Calculated properties

Within r2SCAN+rVV10, hydroxylated wurtzite ZnO(0001) with 5.6 bridging OH per nm², after adsorbing 7.4 HF per nm² (1.08 nm² surface cell) (remark: a rebuilt layer, which a real surface needn't reach; from a provisional projection; the polar slab has an unscreened field) is found to have a back-bond strength as mean ICOHP before modification, O–Zn bonds that stay intact at surface O bonding to 1 added H of -1.50 eV and a bond-averaged ICOHP for intact back bonds from surface O with 1 added H to neighboring Zn, after modification of -1.39 eV.